First-principles data

| compound | space group | case | method | result |
|---|---|---|---|---|
| La4Pd3Bi8 | P-4m2 | - | r2SCAN+rVV10 | reflectance at a wavelength of 450 nm 41 %; reflectance at a wavelength of 550 nm 44 %; reflectance at a wavelength of 633 nm 46 %; reflectance at a wavelength of 650 nm 47 % |
| Sb3O4F | P2_1/c | - | r²SCAN | average Bader volume per Sb atom 21.5 Å³; average Bader volume per O atom 14.8 Å³; average Bader volume per F atom 15.2 Å³ |
| Cu2SbTe | P-6m2 | - | r²SCAN | imaginary dielectric function ε2 (interband only) at 3 eV 6.7; imaginary dielectric function ε2 (interband only) at 5 eV 7.0 |
| TlAgPb2Cl6 | R3 | - | r2SCAN with spin–orbit coupling | bandgap (r2SCAN, SOC included) 2.66 eV |
| SrAu3In3 | Pmmn | - | r²SCAN | Bader partial charge averaged over Sr sites 1.46 e; Bader partial charge averaged over Au sites -0.97 e; Bader partial charge averaged over In sites 0.48 e |
| LiAuF4 | C2/c | - | r²SCAN | energy separation ΔE to the next valence band 0.06 eV |
| Ta5Mo4 | P-3m1 | - | r²SCAN | 5d-projected local density of states at the Fermi level per eV per tantalum atom 0.61; 4d-projected local density of states at the Fermi level per eV per molybdenum atom 0.72 |
| Cr3Mn5 | Cmmm | - | r²SCAN | imaginary dielectric function ε2 (interband only) at 3 eV 14; imaginary dielectric function ε2 (interband only) at 5 eV 11 |
| Cr2OCl2 | Fddd | - | r2SCAN+U | Bader partial charge averaged over Cr sites 1.40 e; Bader partial charge averaged over O sites -1.36 e; Bader partial charge averaged over Cl sites -0.72 e |
| Rb3CmF8 | I4/mmm | - | r2SCAN shifted to the HSE06 gap | ordinary index no at 589 nm (E ⊥ c) 1.51; index of refraction along c at a wavelength of 589 nm 1.27 |
| CeAc2CrO6 | Fm-3m | - | r2SCAN+U | 5d-projected local density of states at the Fermi level per eV per cerium atom 0.001; 4f-projected local density of states at the Fermi level per eV per cerium atom 1.60; 3d-projected local density of states at the Fermi level per eV per chromium atom 0.00; 6d-projected local density of states at the Fermi level per eV per actinium atom 0.052; 5f-projected local density of states at the Fermi level per eV per actinium atom 0.009; 2p-projected local density of states at the Fermi level per eV per oxygen atom 0.001 |
| Nb4AuGeC2 | P-6m2 | - | r²SCAN | L* (CIELAB colour) 76; redness (a*) 5; CIELAB b* (+ yellow, − blue) 1; CIE 1976 a,b chroma 5 |
| Ba2MgFeO6 | Fm-3m | - | r2SCAN+U | stiffness coefficient c11 198 GPa; stiffness coefficient c12 90.4 GPa; stiffness coefficient c44 82.1 GPa |
| Cs3Sr2USe6 | C2/m | - | r2SCAN+rVV10 shifted to the HSE06 gap | RI (λ = 589 nm, ⊥ ab plane) 2.30; real part of the refractive index at 589 nm with the electric field 3° off the a axis 2.36; index of refraction for b-polarized light (589 nm) 2.36 |
| Ag7Zn5 | C2/m | - | r²SCAN | mean imaginary dielectric constant ε₂ due to interband transitions at wavelengths of 800 to 2500 nm 41 |
| Cs4MnBr6 | R-3c | - | r2SCAN+U+rVV10 | net spin moment 0.00 μB/atom |
| FeF6 | C2/c | - | r2SCAN+U+rVV10 | magnetic moment on the iron atom 3.19 μB |
| Pd12Au3Sn | P4/mmm | - | r²SCAN | EFG Vzz (Sn) -3.77 ×10²¹ V/m²; η of the EFG at Sn 0.00 |
| CsRb4F5 | C2/m | - | r²SCAN | energy separation ΔE to the next valence band 0.00 eV |
| CuPdRhSe4 | Imma | - | r²SCAN | mean imaginary dielectric constant ε₂ due to interband transitions at wavelengths of 800 to 2500 nm 18 |
| Sn2GeI6 | P-31m | - | HSE | theoretical minimum direct energy gap 2.38 eV; theoretical Eg^SOC 2.20 eV; theoretical lowest direct energy gap with spin–orbit effects 2.20 eV |
| ScZrRuCu | P4mm | - | r²SCAN | stiffness coefficient c11 227 GPa; stiffness coefficient c12 91.7 GPa; stiffness coefficient c13 90.1 GPa; stiffness coefficient c33 182 GPa; stiffness coefficient c44 51.1 GPa; stiffness coefficient c66 54.8 GPa |
| Cs2SnAs2Se9 | P21 | 119Sn Mössbauer spectrum | r2SCAN+rVV10 | Sn IS vs. CaSnO3 or SnO2 1.63 mm/s; Mössbauer quadrupole splitting of tin 0.23 mm/s; EFG Vzz (Sn) -2.76 ×10²¹ V/m²; η of the EFG at Sn 0.02 |
| Ag4ZnF6 | P4/mnc | - | r²SCAN | Ag 4d orbital occupancy per atom 9.9; normalized first moment of the occupied Ag 4d projected density of states about the VBM -0.99 eV; Zn 3d orbital occupancy per atom 10; normalized first moment of the occupied Zn 3d projected density of states about the VBM -4.19 eV; F 2p orbital occupancy per atom 5.7; normalized first moment of the occupied F 2p projected density of states about the VBM -3.51 eV |